Calculated properties

aqueous Ga(OH)₂(H₂O)-AsH₂ + HF reaction (Ga–As cleavage, GaAs cluster model), with 2 extra explicit water molecules and 1 M etchant, route where the new group first attaches to the metal
functional: PBE0-D3(BJ)/SMD//B3LYP-D4
remark: this method missed its lab check; the change with temperature is unreliable; the metal has fewer neighbors than in many solids, so may react far more easily than its film; the metal may hold too few waters; ωB97M-V's barriers on metals are below measured ones
lg(k/s⁻¹) per bond from Eyring theory at 80 °C and c(etchant) = 1 mol/L: 2.7

rupture of the Si–O bond of SiF₃-OSi(NH₂)₃ (a model cluster for silicon oxynitride) by a water molecule with the aid of H₃PO₄ in aqueous solution, with 3 extra explicit water molecules and 1 M etchant, via an associative route
functional: PBE0-D3(BJ)/SMD//B3LYP-D4
remark: this method missed its lab check; the change with temperature is unreliable; another of the molecules may react from a side branch more easily
lg(k/s⁻¹) per bond from Eyring theory at 80 °C and c(etchant) = 1 mol/L: 6.6
lg(k/s⁻¹) per bond from Eyring theory at 160 °C and c(etchant) = 1 mol/L: 7.4